At the r2SCAN meta-GGA level, a (001)-oriented tetragonal GeHfV surface (P4/nmm) (thickness t = 7.2 Å) shows a nearest-neighbor distance averaged over all atoms of 2.616 angstrom, a film thickness (nucleus to nucleus) of 4.833 angstrom and a minimum atomic pair distance r_min of 2.588 angstrom.
According to HSE06 hybrid DFT, a (100)-oriented tetragonal Pt₂SnY₂ surface (P4/mbm) (thickness t = 3.8 Å) has a vacuum work function of 3.35 eV.
According to DFT-LDA, rhombohedral Br₂CaHg (R3̄m) (remark: doubtful: it relaxed to a cell whose proportions differ from the given one's by over 8%) has an electron effective mass of 0.51 m_0.
According to PET-OMat-S (machine-learned potential), a Cd-on-Sb substitution (CdSb) in orthorhombic Ni₂SbSn (Pmmn) (1 in every 8 substituted) has a substitution energy of 0.81 eV.